Simulation summary

Within mBEEF, AlBeInS4 (#82) is found to have an average electron effective mass of 0.32 m0.
Within GGA-PBEsol, C4Si2TiW (#156) is found to have a volume per atom of 12 A^3/atom.
S2V (#166) was studied in r2SCAN+rVV10, where its total magnetic moment per atom equals 0.3 μB/atom.
ordered Cs1.5Rb0.5S (#115) (P = 0.5 GPa) was studied in r2SCAN+D3(BJ)-ATM, where its frequency of the lowest Γ-point optical mode (negative values denote imaginary frequencies) equals 43.06 cm^-1, its average high-frequency dielectric constant equals 3.277, its zero-frequency electronic refractive index (directional average) equals 1.810 and its n_e − n_o equals 0.000.
Within GGA-PBEsol, AsBaO6Sb (#149) is found to have a static dielectric constant κ of 11.
PdPtSe2 (#47) was studied in PBEsol+DMFT, where its maximum PM-phase persistent d-shell moment equals 0.021 μ_B, its instantaneous d-shell moment (maximum over sites) equals 0.796 μ_B and its mass enhancement m*/m equals 1.015.
ScBr2I (Cmcm) was studied in OFR2, where its average electron effective mass equals 0.87 m0.
R-Nb2O5 (#12) (ε_[001] = -1%, uniaxial) was studied in HISS, where its frequency of the lowest Γ-point optical mode (negative values denote imaginary frequencies) equals 128.8 cm^-1.
ordered W0.75Mo0.25 (#129) (constrained to the Ta3Mo lattice) was studied in DFT-LDA (remark: doubtful), where its density of states within about 0.2 eV of the Fermi energy equals 0.499 states/eV per atom.
As measured, In0.2Ga0.8As (alloy, F-43m) has a band gap of 1.13 eV (film, 300 K, direct, epitaxial single crystal on (100) GaAs, n = 1e17 to 1e18 cm-3, electroreflectance). ordered In0.2Ga0.8As (#119) was studied in r2SCAN+SOC, where its theoretical smallest direct gap equals 0.544 eV.
BaAuIn (P-6m2) was studied in PET-MAD-S 1.6 (machine-learned potential), where its elastic stiffness constant C44 equals 19.75 GPa, its ν_VRH equals 0.338, its v_L (polycrystal) equals 2.781 km s⁻¹, its transverse wave speed c_T in a polycrystalline solid equals 1.375 km s⁻¹ and its Debye temperature from elastic wave velocities equals 145.6 K.
SSeTeZn3 (#8) was studied in GGA-PBEsol, where its frequency of the lowest Γ-point optical mode (negative values denote imaginary frequencies) equals 59.47 cm^-1.